DFT results

Ge1 Si1 Sr1 Zn2 (I4mm, tetragonal), neutral point defect V_Si, 25-atom cell, from the pure elements by SevenNet-l3i5 (machine-learned potential) -> formation energy 0.4 eV
Fe3 Ge1 Sn1 (R-3m, rhombohedral) by GGA-PBEsol -> density of states within about 0.2 eV of the Fermi level 0.602 states/eV per atom, spin polarisation near the Fermi level 0.02 %, shear modulus (Hill average) 71.98 GPa, Young's modulus (Hill average) 182.6 GPa, elastic constant C11 252.3 GPa, elastic constant C12 111.9 GPa
Ag2 Li3 O4 (C2/m, monoclinic) by r²SCAN -> computed band gap 0.0 eV
Ag2 Cu1 Fr3 Sb2 (C2/m, monoclinic) by N12 -> volume 37 Å³ per atom
Ag2 Hg1 O1 Se3 Si1 (Cm, monoclinic) by HSE -> computed band gap 1.1 eV
ordered Hf0.25Zr0.5Ti0.25N (P4mm, tetragonal), point defect Nb_Zr (site 1 of 2), 1 in 8 by GGA-PBEsol -> density of states within about 0.4 eV of the Fermi level 0.359 states/eV per atom
AuSn (Pnma), (001) surface, 8.3 Å film by GGA-PBEsol -> mean distance to the nearest neighbour 2.780 Å, distance between the film's outermost nuclei 5.934 Å, shortest distance between two atoms 2.753 Å
In3 Rh2 Sc3 (P-62m, hexagonal), point defect Ir_Rh, 1 in 6 by rev-vdW-DF2 -> density of states within about 0.4 eV of the Fermi level 0.627 states/eV per atom
In1 Ni1 Y2 (P4/mmm, tetragonal) by r²SCAN -> formation energy -0.5 eV per atom
C1 N2 Nb2 V1 (P3m1, trigonal), point defect S_C (6-fold site), 1 in 8 by PET-MAD-S 1.6 (machine-learned potential) -> substitution energy 1.7 eV
C2 N2 Ta1 Ti3 (R-3m, rhombohedral) by SCAN+rVV10 (remark: doubtful: it includes the strain energy of another functional's geometry) -> formation energy -1.5 eV per atom
Ba1 Ca1 Zn1 (I4mm, tetragonal), (1 0 0) surface, 13.5 Å film by r²SCAN -> surface energy 0.6 J/m²
Br5 Cs2 S1 W1 (I4mm, tetragonal), point defect N_S, 1 in 4 by GGA-PBEsol (remark: doubtful: the average over energy may be far from the value at the Fermi level itself, and can even change the other way) -> density of states within about 0.4 eV of the Fermi level 0.377 states/eV per atom
As4 Ga1 In6 P3 (R3m, rhombohedral) by vdW-DF3-opt2 -> formation energy -0.2 eV per atom
As1 Pt5 Zr1 (P4/mmm, tetragonal), point defect Sn_As, 1 in 4 by r²SCAN -> density of states within about 0.4 eV of the Fermi level 0.384 states/eV per atom
Co2 Ru1 (Immm, orthorhombic) by MACE-MPA-0 (machine-learned potential) -> volume 12 Å³ per atom
Co8 Rh1 Ta3 (P2/m, monoclinic), point defect Zr_Ta (next to 10 Co and 2 Rh), 1 in 6 by r²SCAN -> density of states within about 0.4 eV of the Fermi level 0.851 states/eV per atom
Ge1 O2 (Pnma, orthorhombic), (1 0 0) surface, 9.7 Å film by HSE -> ionization potential 8.2 eV
Cu2 Ni1 Pd1 (R-3m, rhombohedral) by GGA-PBEsol -> elastic constant C13 123.1 GPa, elastic constant C33 328.1 GPa, elastic constant C44 62.29 GPa, largest spin moment on one atom 0.082 μB, Poisson's ratio (Hill average) 0.326, longitudinal speed of sound in a polycrystal 5.384 km/s
Au1 Ga2 Pt1 (P-3m1, trigonal), point defect Ag_Au, 1 in 9 by SG4 (remark: doubtful: it includes the strain energy of another functional's geometry) -> substitution energy 0.5 eV
Mg1 O2 Sn1 (Aem2, orthorhombic), neutral point defect V_Sn, 32-atom cell by HLE17 -> computed widest gap near the Fermi level 2.018 eV, computed gap between filled and empty levels 2.018 eV
Au1 Pd2 Zn3 (P4/mmm, tetragonal), neutral point defect Zn_Pd, 24-atom cell by r²SCAN -> density of states within about 0.4 eV of the Fermi level 0.316 states/eV per atom
BeHg2Te3 (P3m1), neutral Hg vacancy (site 1 of 4), 36-atom cell by PBEsol+D3(BJ) -> largest spin moment on one atom 0.000 μB
Co1 Y3 (Pnma, orthorhombic), (0 0 1) surface, 6.2 Å film by r2SCAN+rVV10 (remark: doubtful: it includes the strain energy of another functional's geometry) -> surface energy 1.2 J/m²
Ag1 Ba2 Cu1 (P-1, triclinic), neutral point defect V_Ba (7-fold site), 32-atom cell by WC -> density of states within about 0.4 eV of the Fermi level 0.662 states/eV per atom
MgCdZnSe3 (P63mc), (10-10) surface, 7.2 Å film by HSE -> ionization potential 6.3 eV
Mo1 Pd12 (Im-3, cubic), (0 0 1) surface, 7.3 Å film by r2SCAN+SOC -> work function 4.9 eV
Mo1 N2 Ti2 Zr1 (P2/m, monoclinic), neutral point defect Ti_Mo, 24-atom cell by OFR2 -> density of states within about 0.4 eV of the Fermi level 0.527 states/eV per atom
Cr1 Mg6 Mn1 O8 (P4/mmm, tetragonal), neutral point defect V_O (next to 4 Mg and 2 Mn), 32-atom cell, from the pure elements by OFR2 (remark: doubtful: it includes the strain energy of another functional's geometry) -> formation energy 5.6 eV
Co1 Ni1 Ti1 Zn1 (I-4m2, tetragonal) by r²SCAN -> density of states within about 0.4 eV of the Fermi level 0.537 states/eV per atom
ZnP2 (Pna21), (100) surface, 13.8 Å film by GGA-PBEsol -> surface energy 0.6 J/m²
Nb5 S4 (I4/m, tetragonal), (1 0 1) surface, 6.2 Å film by r²SCAN -> surface energy 1.5 J/m²